At the GGA-PBEsol level, C4HfNZr7 in R3m shows a mean atomic volume of 15 Å³/atom.